Calculated properties

Compound  Symmetry  Case  Functional  Remark  Result
IrNbHfTi  F-43m  -  SevenNet-0 (machine-learned potential)  without LO-TO splitting  highest optical phonon frequency at Γ 160 cm⁻¹
BiInSb2O6  Pc  -  r2SCAN  doubtful: the cell and its end members may not have kept one structure  BiSbO3–InSbO3 mixing energy (Pna21 endmembers as reference) 23.80 meV atom⁻¹
Zr2CoNi  P21/m  -  EAM (force field)  doubtful: it relaxed to a cell whose proportions differ from the given one's by over 8%; without LO-TO splitting  highest optical phonon frequency at Γ 277 cm⁻¹
ordered In0.25Al0.5Ga0.25P0.5Sb0.5  Pm  lattice parameters set to InAl2GaAs2Sb2 values  PBEsol  -  frequency of the lowest Γ-point optical mode (negative values denote imaginary frequencies) 52.17 cm⁻¹
DyLuO4  Cm  -  PBEsol+SOC  -  calculated band gap 0.0 eV
LiTaIrAl  F-43m  -  PBEsol  -  directional harmonic mean hole mass ⟨1/mh*⟩⁻¹ 0.272 mₑ; Hill shear modulus 106.0 GPa; E_Hill 268.3 GPa; elastic stiffness constant C11 278.5 GPa; elastic stiffness constant C12 147.0 GPa
Lu3MgO  Pm-3m  (111)-plane biaxial strain: +2%  HSE06  -  frequency of the lowest Γ-point optical mode (negative values denote imaginary frequencies) 97.77 cm⁻¹
ZrSn3Se8  P-3m1  -  HSE06  -  effective mass of electrons 0.49 mₑ